Ba5Bi2OTe [P4/mmm]; DFT (r2SCAN); theoretical E_gap: 0.8 eV
Ca2AlGa3Te8 [Pm]; DFT (r2SCAN); formation energy per atom: -0.8 eV/atom
Ba2HfO4 [I4/mmm]; DFT (r2SCAN); lowest q = 0 optical phonon frequency ν_opt (minus sign if imaginary): 86.25 cm-1; direction-averaged optical dielectric constant: 4.070; long-wavelength index of refraction (isotropic average): 2.017; birefringence (n_e − n_o): 0.026
InN [F-43m], (001) biaxial strain, ε_∥ = +2.4%, ε_⊥ = 0; hybrid DFT (HSE06); theoretical direct band gap: 0.242 eV; vs expt.: unstrained InN (zincblende, F-43m): band gap = 0.61 eV (direct)
CoSn4 [Ccce]; MACE-MPA-0 (machine-learned potential); volume: 23 Å³/atom
AuGeAs [R3m]; PET-OMat-S (machine-learned potential); modulus of rigidity (Hill average): 27.13 GPa; modulus of elasticity (Hill average): 68.94 GPa; second-order elastic constant C11: 73.31 GPa; second-order elastic constant C12: 12.82 GPa; second-order elastic constant C13: 27.47 GPa; second-order elastic constant C33: 240.8 GPa
chalcopyrite GaAlAs2 [I-42d]; GFN1-xTB (tight binding); volume: 23 Å³/atom
BiCuO4 [Cmmm]; PBEsol+DMFT; theoretical E_gap: 0.0 eV
Ir2CuZn [P4mm]; r2SCAN+rVV10; N(E) within ~0.2 eV of E_F: 0.678 states/eV per atom; avg. Fermi velocity v_F: 3.799 10⁵ m/s; modulus of rigidity (Hill average): 100.5 GPa; modulus of elasticity (Hill average): 262.0 GPa; second-order elastic constant C11: 433.4 GPa; second-order elastic constant C12: 127.4 GPa
Ta7In [Fm-3m]; DFT (LDA) (remark: doubtful: the average over energy may be far from the value at the Fermi level itself, and can even change the other way); N(E) within ~0.2 eV of E_F: 1.189 states/eV per atom
Al7As5Sb2 [R3m], at 1.5 GPa; HISS; theoretical direct band gap: 1.824 eV
PbSn5Te6 [C2/m]; hybrid DFT (HSE06); theoretical E_gap: 0.4 eV